AgBSe2 [P-1, triclinic] by r2SCAN+rVV10 => CBM effective mass 0.36 m0
NaGa(TeO3)2 [Pbca, orthorhombic] by DFT (r2SCAN) => CBM effective mass 0.64 m0